With DFT-r2SCAN, we obtain for an O atom (bonded to 1 In, 1 Ga and 1 Zn; to 1 In, 2 Ga and 1 Zn without the defect; 2.74 Å from the defect) at an O vacancy (charge +2; the missing O was bonded to 1 Ga and 2 Zn; nearest metals Zn at 2.0 Å, Zn at 2.0 Å, Ga at 2.6 Å, Ga at 2.9 Å and In at 3.7 Å) in amorphous InGaZnO4 (a-InGaZnO4) (remark: not checked against measurements; a learned potential made the glass; includes a lasting rearrangement of the glass; without the cell's charged background, about 0.2 eV higher per unit of positive charge; with the core hole its sign may differ) an initial-state O 1s binding-energy shift (relative to its element's mean in the defect-free film) of 0.00 eV and an initial-state O 1s binding-energy shift (relative to the same atom without the defect) of -0.34 eV.